Compound & Space group & System & Theory & Remark & Result \\
\hline
rutile SnO$_2$ & P4$_2$/mnm, No. 136 & Mn$_{i}$, atoms exchanged with reservoirs of the pure elements & rev-vdW-DF2 with HSE06 band edges & a lower state may be missing; an unsure finite-size correction; not checked against measurements & formation energy (E$_F$ = E$_g$/2) -1.58 eV; most stable charge state with the Fermi level at midgap 3 e \\
ordered Hf$_{0.5}$Zr$_{0.5}$O$_2$ & P$\bar{1}$, No. 2 & Al$_{Zr}$, atomically ordered alloy, each species in equilibrium with its pure elemental phase & rev-vdW-DF2 with HSE06 band edges & not checked against measurements & formation energy (E$_F$ = E$_g$/2) 3.25 eV; most stable charge state with the Fermi level at midgap -1 e \\
h-BN & P6$_3$/mmc, No. 194 & Mo$_{i}$, atoms exchanged with reservoirs of the pure elements & rev-vdW-DF2 with HSE06 band edges & a lower state may be missing; not checked against measurements & formation energy (E$_F$ = E$_g$/2) 4.76 eV; most stable charge state with the Fermi level at midgap 0.00 e \\
zinc-blende AlAs & - & B$_{i}$, atoms exchanged with reservoirs of the pure elements & rev-vdW-DF2 with HSE06 band edges & a lower state may be missing; not checked against measurements & formation energy (E$_F$ = E$_g$/2) 4.20 eV; most stable charge state with the Fermi level at midgap 1 e \\
ordered Ga$_{0.25}$Al$_{0.75}$P & P$\bar{4}$3m, No. 215 & Er$_{Al}$, atomically ordered alloy, each species in equilibrium with its pure elemental phase & r2SCAN with HSE06 band edges & the guest's 4f shell is frozen; not checked against measurements & formation energy (E$_F$ = E$_g$/2) 0.06 eV; most stable charge state with the Fermi level at midgap 0.00 e \\
anatase TiO$_2$ & I4$_1$/amd, No. 141 & As$_{Ti}$, atoms exchanged with reservoirs of the pure elements & HSE06 & a hybrid suits this metal reservoir poorly; not checked against measurements & formation energy (E$_F$ = E$_g$/2) 5.51 eV; most stable charge state with the Fermi level at midgap 1 e; defect formation energy at the valence band maximum (q = +1) 3.67 eV \\
diamond-cubic Ge & Fd-3m & Be on Ge's site, with the pure elements as reservoirs & r2SCAN with HSE06 band edges & an unsure finite-size correction; not checked against measurements & formation energy (E$_F$ = E$_g$/2) 0.56 eV; most stable charge state with the Fermi level at midgap -2 e \\
rhombohedral LiNbO$_3$ & R3c, No. 161 & Mo$_{i}$, atoms exchanged with reservoirs of the pure elements & r2SCAN with HSE06 band edges & a lower state may be missing; an unsure finite-size correction; the guest may have taken a host atom's site; not checked against measurements & formation energy (E$_F$ = E$_g$/2) -2.92 eV; most stable charge state with the Fermi level at midgap 6 e \\